First-principles data

With r2SCAN+rVV10, we obtain for La₃P₂S (space group P3̄m1) a nearest-neighbour bond length d(La–P) of 2.94 Å and a nearest-neighbour bond length d(La–S) of 3.02 Å.
With r2SCAN+rVV10, we obtain for γ-selenium dioxide a nearest-neighbour bond length d(Se–O) of 1.62 Å.
With r2SCAN+rVV10, we obtain for PbAc₂Br₂ (space group R3̄m) a nearest-neighbour bond length d(Ac–Br) of 3.23 Å and a nearest-neighbour bond length d(Pb–Ac) of 3.33 Å.
Calculations on CuGaAl (space group P4/nmm) with r²SCAN yield a nearest-neighbour bond length d(Cu–Al) of 2.47 Å and a nearest-neighbour bond length d(Cu–Ga) of 2.49 Å.
With r²SCAN, we obtain for AlTa3(PO4)6 (space group R3) a nearest-neighbour bond length d(P–O) of 1.48 Å, a nearest-neighbour bond length d(Al–O) of 1.87 Å and a nearest-neighbour bond length d(Ta–O) of 1.94 Å.
Calculations on CsRbTeSe₃ (space group C2/m) with r2SCAN+rVV10 yield a nearest-neighbour bond length d(Te–Se) of 2.49 Å, a nearest-neighbour bond length d(Rb–Se) of 3.41 Å and a nearest-neighbour bond length d(Cs–Se) of 3.53 Å.
Calculations on V₆CrNi (space group Cmmm) with r²SCAN yield a nearest-neighbour bond length d(V–Cr) of 2.46 Å, a shortest V–V bond length of 2.50 Å and a nearest-neighbour bond length d(V–Ni) of 2.55 Å.
With r²SCAN, we obtain for TiRhZnIn (space group F4̄3m) a nearest-neighbour bond length d(Rh–In) of 2.74 Å, a nearest-neighbour bond length d(Ti–Rh) of 2.74 Å and a nearest-neighbour bond length d(Ti–Zn) of 2.74 Å.